| crystal | symmetry | case | method | remark | WF [eV] |
|---|---|---|---|---|---|
| Al₄Ir₃(0001) slab | R-3m | 13.5 Å slab | DFT-LDA | - | 4.67 |
| Ga₄S₃Te₃ | Cm | isolated sheet, 2L | r2SCAN+D3(BJ) | doubtful | 5.00 |